LDA run on hexagonal K4Na2AsBi (#187) finished: formation energy = -0.44 eV atom⁻¹